With RPBE on rescaled r2SCAN geometries, we obtain for a substrate-free layer, 0.39 nm thick, parallel to the (111) plane of hafnium mononitride (space group Fm3̄m) (3 atomic planes, top and bottom surfaces terminated by hafnium) a density of states at the Fermi level of 0.636 states/(eV atom).

Calculations on the reaction SiBr3CH3* → SiBr2CH3* + Br* on Si-terminated ZrSi2(021) (axes c < a < b) with rev-vdW-DF2 (remark: the saddle is mainly another motion than the bond's breaking) yield a Si-Br separation at the saddle point for the dissociating bond of 2.30 Å, a rigid-slab imaginary frequency at the first-order saddle point, given as a positive number of 40 cm-1, a q_Bader(ads) at the TS of -0.13 e and a ZPE difference between transition state and initial state of -0.01 eV.